Calculated properties

| Compound | Space group | System | Theory | Remark | Result |
|---|---|---|---|---|---|
| orthorhombic NaNO2 | Imm2, orthorhombic | under biaxial strain of -1.2% in the (100) plane | PBEsol | - | distance from O to its farthest first-shell neighbor 1.266 Å; out-of-plane strain normal to (100) 1.258 % |
| orthorhombic MgZnO2 | Pmc2_1, orthorhombic | uniaxial [100] strain of +2% | PBEsol | - | distance from O to its farthest first-shell neighbor 1.987 Å; mean ε_trans -0.765 % |
| monoclinic SnSi3O8 | C2, monoclinic | uniaxial [010] strain of -1.5% | PBEsol | - | distance from O to its farthest first-shell neighbor 1.636 Å; mean ε_trans 0.008 % |
| HfZrSi2O8 | Amm2 | - | PBE+D3(BJ) | - | distance from O to its farthest first-shell neighbor 2.565 Å |
| Ta2O5 | Pmm2 | -0.8% uniaxial strain along [010] | PBE | - | distance from O to its farthest first-shell neighbor 2.157 Å; mean ε_trans 0.154 % |
| Ag2CO3 | C2/m | at 5 GPa | r²SCAN | - | distance from O to its farthest first-shell neighbor 1.291 Å; relative volume change -7.942 % |
| orthorhombic Mg2Zn3O5 | Imm2, orthorhombic | uniaxial [100] strain of -1.5% | PBEsol | - | distance from O to its farthest first-shell neighbor 1.979 Å; mean ε_trans 0.546 % |
| monoclinic Sn5O6 | P2_1/c, monoclinic | uniaxial [001] strain of +1.2% | rev-vdW-DF2 | - | distance from O to its farthest first-shell neighbor 2.152 Å; mean ε_trans -0.417 % |
| orthorhombic MnZnTiO4 | Imma, orthorhombic | uniaxial [001] strain of -1.5% | PBE | - | distance from O to its farthest first-shell neighbor 2.221 Å; mean ε_trans 0.536 % |
| lanarkite-type Pb2MoO5 | - | uniaxial [010] strain of +2% | r²SCAN | - | distance from O to its farthest first-shell neighbor 2.321 Å; mean ε_trans -0.567 % |
| orthorhombic W3MoO12 | Amm2, orthorhombic | - | r²SCAN | - | distance from O to its farthest first-shell neighbor 1.901 Å |
| orthorhombic LaPb2NbO6 | Amm2, orthorhombic | under biaxial strain of -1.5% in the (001) plane | PBE | - | distance from O to its farthest first-shell neighbor 2.761 Å; out-of-plane strain normal to (001) 2.123 % |
| Fe3Ni3O8 | Imm2 | +0.8% uniaxial strain along [001] | PBEsol | doubtful | distance from O to its farthest first-shell neighbor 1.999 Å; mean ε_trans -0.331 % |
| monoclinic CdSn5O6 | Cm, monoclinic | uniaxial [100] strain of -0.75% | PBE+D3(BJ) | - | distance from O to its farthest first-shell neighbor 2.336 Å; mean ε_trans 0.103 % |
| RbCeOSe | Pmm2 | +2.4% biaxial strain in the (001) plane | PBEsol | - | distance from O to its farthest first-shell neighbor 2.192 Å; out-of-plane strain normal to (001) -3.489 % |
| orthorhombic VO2 | Pmc2_1, orthorhombic | pressurized to 3 GPa | PBE | not the ground state; doubtful: the cells may differ in a second way, such as a distortion that only some of them made, so their differences needn't come from the stated change | distance from O to its farthest first-shell neighbor 1.979 Å; relative volume change -4.541 % |
| orthorhombic GeSiO4 | Cmmm, orthorhombic | under biaxial strain of +1.5% in the (001) plane | PBE | - | distance from O to its farthest first-shell neighbor 1.994 Å; out-of-plane strain normal to (001) -0.810 % |
| orthorhombic HfZr3O8 | Pmm2, orthorhombic | under biaxial strain of +2% in the (010) plane | PBE | - | distance from O to its farthest first-shell neighbor 2.092 Å; out-of-plane strain normal to (010) -1.557 % |
| Cd2SeSO8 | Pm | +2% biaxial strain in the (001) plane | PBE | - | distance from O to its farthest first-shell neighbor 1.693 Å; out-of-plane strain normal to (001) -1.826 % |
| orthorhombic Ta3NbO10 | Amm2, orthorhombic | under biaxial strain of -3.6% in the (001) plane | PBEsol | - | distance from O to its farthest first-shell neighbor 1.967 Å; out-of-plane strain normal to (001) 2.589 % |
| Ba3ZrTi2O9 | Pmm2 | -2% uniaxial strain along [001] | r²SCAN | - | distance from O to its farthest first-shell neighbor 2.150 Å; mean ε_trans 0.437 % |
| TaNbO5 | Pm | -3% uniaxial strain along [001] | PBE | - | distance from O to its farthest first-shell neighbor 2.150 Å; mean ε_trans 1.060 % |
| monoclinic SnGe2O6 | C2, monoclinic | under biaxial strain of -2.4% in the (001) plane | r²SCAN | - | distance from O to its farthest first-shell neighbor 1.950 Å |
| monoclinic GeSiN2O | P2_1, monoclinic | - | PBE | doubtful | distance from O to its farthest first-shell neighbor 1.777 Å |